Computed values

Compound, System, Theory, Remark, Bond dissociation energy at 0 K [eV]
the gas-phase dissociation SiH3(iPr) → SiH3 + iPr, -, ωB97M-V//ωB97X-D3(BJ), not checked against measurements, 3.46
the gas-phase dissociation SiCpMe2 → SiMe2 + Cp, -, PBE0-D3(BJ)//ωB97X-D3(BJ), not checked against measurements, 2.16
reaction NbBr₄(g) → NbBr₃(g) + Br(g), -, PBE0-D3(BJ)//ωB97X-D3(BJ), not checked against measurements, 3.52
gas-phase dissociation Hdmae → NMe2 + CH2CH2OH, parent molecule: 2-dimethylaminoethanol, B2GP-PLYP-D3(BJ)//ωB97X-D3(BJ), not checked against measurements, 3.32
gas-phase dissociation TiF4(SMe2) → TiF4 + Me2S, -, ωB97M-V//ωB97X-D3(BJ), not checked against measurements, 0.52
the gas-phase dissociation SiHF2 → SiHF + F, -, B2GP-PLYP-D3(BJ)//ωB97X-D3(BJ), not checked against measurements, 5.24
reaction HfCl₄(CO)(g) → HfCl₄(g) + CO(g), -, PBE0-D3(BJ)//ωB97X-D3(BJ), not checked against measurements, 0.28
gas-phase dissociation SnMe2(OH)2 → SnMe(OH)2 + CH3, -, PBE0-D3(BJ)//ωB97X-D3(BJ), not checked against measurements, 2.79
gas-phase dissociation SnMe3Et → SnMe3 + C2H5, -, r²SCAN-D4//ωB97X-D3(BJ), not checked against measurements, 2.48
gas-phase dissociation Sn(CH2SiMe3)Cl3 → SnCl3 + CH2SiMe3, -, B2GP-PLYP-D3(BJ)//ωB97X-D3(BJ), not checked against measurements, 3.04
the gas-phase dissociation AlF(OH) → Al(OH) + F, -, PBE0-D3(BJ)//ωB97X-D3(BJ), not checked against measurements, 4.60
the gas-phase dissociation Te(CF3)Cl → TeCl + CF3, -, ωB97M-V//ωB97X-D3(BJ), not checked against measurements, 2.09
gas-phase dissociation Co(iPr-amd) → Co + iPr-amd, "iPr-amd: N,N'-diisopropylacetamidinato", ωB97M-V//ωB97X-D3(BJ), not checked against measurements, 3.27
the gas-phase dissociation SeMe(NHMe) → Se(NHMe) + CH3, -, r²SCAN-D4//ωB97X-D3(BJ), not checked against measurements, 2.03
the gas-phase dissociation SnF4(CO) → SnF3(CO) + F, -, PBE0-D3(BJ)//ωB97X-D3(BJ), not checked against measurements, 4.50
gas-phase dissociation SnF4(NHMe2) → SnF3(NHMe2) + F, -, ωB97M-V//ωB97X-D3(BJ), not checked against measurements, 4.78
gas-phase SnO homolysis to Sn and O, -, ωB97M-V//ωB97X-D3(BJ), not checked against measurements; an atom's spin-orbit lowering may be too small, 5.24
the gas-phase dissociation BMe(OH)2 → BMe(OH) + OH, -, CCSD(T)//ωB97X-D3(BJ), not checked against measurements, 6.31
the gas-phase dissociation RhH(CO)4 → Rh(CO)4 + H, -, B2GP-PLYP-D3(BJ)//ωB97X-D3(BJ), not checked against measurements, 2.86
gas-phase dissociation Cu(acac)(PH3) → Cu(PH3) + acac, acac: acetylacetonato, PBE0-D3(BJ)//ωB97X-D3(BJ), not checked against measurements, 4.17
reaction SeO₂Cl₂(g) → SeO₂Cl(g) + Cl(g), -, CCSD(T)//ωB97X-D3(BJ), not checked against measurements, 2.05
gas-phase dissociation tfac → CH3C(O)CHCO + CF3, parent molecule: the neutral radical of the trifluoroacetylacetonato ligand, PBE0-D3(BJ)//ωB97X-D3(BJ), not checked against measurements, 1.16
gas-phase dissociation Ta(NtBu)(NMe2)3 → Ta(NMe2)3 + NtBu, -, PBE0-D3(BJ)//ωB97X-D3(BJ), not checked against measurements, 6.12
reaction TiHCl₃(g) → TiCl₃(g) + H(g), -, ωB97M-V//ωB97X-D3(BJ), not checked against measurements, 2.02